Calculated properties

We ran DFT (PBEsol) on TiNbAl6 (Cmmm) and found that its elastic Debye temperature is 660.6 K.
We ran r2SCAN meta-GGA on Cu4Ru5Nb3 (Pmmm, orthorhombic) and found that its elastic Debye temperature is 426.4 K.
When Cu2Ag2Pd3 (C2/m, monoclinic) is calculated with DFT (PBEsol), the elastic Debye temperature is 291.1 K.
When CdSnTe2 (P4/mmm) is calculated with GAM, the elastic Debye temperature is 174.4 K.